Calculated properties

B3LYP-D4/C-PCM with no outer waters predicts that RuF3(H2O)3⁻ (aq) (octahedral structure, 2S + 1 = 1) has a d_min(Ru–F) of 2.085 Å, a longest Ru–F bond distance of 2.093 Å, a shortest ruthenium–water bond length of 2.175 Å and a longest Ru–OH2 bond length of 2.184 Å.